According to RPBE on rescaled rev-vdW-DF2 geometries, a single Ru-for-Cu substitution 3.5 Å under the terminating Al plane of θ-CuAl2(001) (remark: the same calculation in rev-vdW-DF2 missed its lab check on pure metals) has an energy to replace one copper atom with ruthenium using the elemental solids as reservoirs of -1.04 eV.

According to r2SCAN, Ni-site Al in amorphous Ni50Zr50 (arithmetic mean over sites) (remark: not checked against measurements; a learned potential made the glass; only 2 sites gave a value) has an E_sub with μ_Al and μ_Ni set to the bulk elements of 0.42 eV.